Simulation summary

[DFT (PBEsol)] monoclinic InNa5S4(001) surface [P21/m], d_slab = 15.6 Å: IP = 4.17 eV
[hybrid DFT (HSE06)] triclinic PtPdBa2S12 [P-1]: calculated energy band gap = 2.08 eV
[PET-MAD-S 1.6 (machine-learned potential)] orthorhombic Al4Au2PtPdCa2 [Amm2]: volume per atom = 19.6 Å3/atom
[HISS] tetragonal Ta2Ge(101) surface [I4/mcm], d_slab = 4.0 Å (remark: doubtful: it includes the strain energy of another functional's geometry): γ_surf = 2.29 J/m²
[HSE12s] trigonal CuMnLi14O9 [P3] (remark: doubtful: it includes the strain energy of another functional's geometry): mixing enthalpy with respect to P-3 Li14Mn2O9 and P-3 Li14Cu2O9 = 16.01 meV/atom
[MACE-MPA-0 (machine-learned potential)] TaNbMo2As8 [Pm]: volume per atom = 17.6 Å3/atom
[r²SCAN+rVV10] 2H-CuAlO2 [P63/mmc], Ta substituting for Cu, 25% Ta (remark: doubtful): total magnetic moment per cell = 0.381 Bohr magnetons
[WC] orthorhombic Pd3Na2O4 [Immm], neutral sodium vacancy (VNa), calculated in a cell of 36 atoms (remark: doubtful): total magnetic moment per cell = 0.244 Bohr magnetons, largest atomic spin magnetic moment = 0.028 Bohr magnetons
[DFT (r2SCAN)] monoclinic In5S7 [C2/m], bromine-for-sulfur substitution (BrS) (site 3 of 4), 1/21 substitution: substitutional energy = 0.12 eV
[DFT (r2SCAN)] hexagonal BiIrY(10-10) surface [P-62m], d_slab = 6.6 Å: DOS within ~0.2 eV of E_F = 0.639 states/eV per atom
[DFT (PBEsol)] CsK2Br3 [Immm], neutral Cs-on-K antisite, 30-atom cell, from the pure elements: defect formation enthalpy ΔH_f = -0.06 eV
[r²SCAN+D3(BJ)] rhombohedral AlGaAsSb [R3m], neutral antimony-on-aluminum antisite (SbAl) (next to 3 As and 1 Sb), supercell size: 32 atoms, reference: pure elements (remark: doubtful): defect formation enthalpy ΔH_f = 2.27 eV
[HSE12s] rhombohedral Ir3Sc4(0001) surface [R-3m], d_slab = 7.3 Å: calculated energy band gap = 0.00 eV
[DFT (r2SCAN)] monoclinic Hf5TiC5N [P2/m]: a-axis lattice constant = 5.607 angstrom, b lattice parameter = 3.241 angstrom, unit-cell parameter c = 7.917 angstrom
[BLYP] TiIrGa5 [P4/mmm]: DOS within ~0.4 eV of E_F = 0.567 states/eV per atom
[DFT (r2SCAN)] monoclinic Ga3AlCa4As4O4 [Cm]: formation energy from the elements = -1.87 eV per atom